Calculated properties

AlN(0001) slab with its topmost Al atoms present as 75% Al–OH and 25% Al–H2O, band of the O-H stretch of weakly hydrogen-bonded OH bonded to Al (the lower in wavenumber of 2 such; 5 modes per cell), supercell cross-section 1.0 nm²; r²SCAN+rVV10 (remark: not checked against measurements; the slab has an unscreened polarization field; noisy force constants); IR intensity per cell with the field normal to the surface 39 km/mol
amorphous oxide of In and Zn in the atomic ratio 1:3, In atom (bonded to 5 O at 2.11 to 2.16 Å), defect-free quenched configuration #4; r²SCAN with semicore states (remark: such values missed their lab check, which had only other elements; a learned potential made the glass); quadrupole coupling constant C_Q of ¹¹⁵In 245 MHz
a-InGaZnO4 obtained at a quenching rate of 270 K ps⁻¹, Ga atom (bonded to 5 O; to 4 O without the defect; 2.51 Å from the defect) at interstitial H (charge -1; as a hydroxyl; nearest metals Zn at 2.1 Å, Ga at 2.3 Å, Ga at 2.5 Å, In at 2.9 Å and In at 3.2 Å); DFT-r2SCAN (remark: such values missed their lab check; a learned potential made the glass; metals trap two of the electrons, and in HSE06 such forms are almost never as stable as charge +1; includes a lasting rearrangement of the glass); ⁷¹Ga NMR quadrupolar coupling parameter C_Q -16.7 MHz; EFG asymmetry parameter η 0.47
bare Mo(110), reaction [C2H5O]* + Ru(tmm)(CO)3 → [C2H5O]Ru(tmm)(CO)2* + CO (Ru(tmm)(CO)3 = tricarbonyl(trimethylenemethane)ruthenium) at a full inhibitor layer of ethanol (bound by EtOH → C2H5O* + ½ H2; 5.9 per nm²), less one molecule per cell,, 1.54 nm² cell, gas at 10 Pa; transition-state theory on rev-vdW-DF2//r²SCAN+rVV10 (remark: not checked against measurements; a lower path may exist; from a constrained structure, not a true saddle; the reference layer relaxed to a lower form; the top may be a constrained point on the way into the layer; with estimated vibrations); base-10 logarithm of the per-site net rate in s⁻¹ at 150 °C, assuming no competing reactions -10.4; base-10 logarithm of the per-site net rate in s⁻¹ at 250 °C, assuming no competing reactions -8.8; base-10 logarithm of the per-site net rate in s⁻¹ at 350 °C, assuming no competing reactions -7.7